As1 Hg1 P1 in C2 by r2SCAN+rVV10 → molar heat capacity at constant volume at 50 K 33.6 J/(mol K), molar heat capacity at constant volume at 100 K 50.7 J/(mol K), molar heat capacity at constant volume at 200 K 65.1 J/(mol K), molar heat capacity at constant volume at 298 K 69.9 J/(mol K), molar heat capacity at constant volume at 600 K 73.5 J/(mol K), molar heat capacity at constant volume at 1000 K 74.4 J/(mol K)
Ce1 Ge2 Pd2 in I4/mmm by DFT (r2SCAN) → molar heat capacity at constant volume at 50 K 53.0 J/(mol K), molar heat capacity at constant volume at 100 K 93.0 J/(mol K), molar heat capacity at constant volume at 200 K 115.0 J/(mol K), molar heat capacity at constant volume at 298 K 120.0 J/(mol K), molar heat capacity at constant volume at 600 K 123.5 J/(mol K), molar heat capacity at constant volume at 1000 K 124.5 J/(mol K)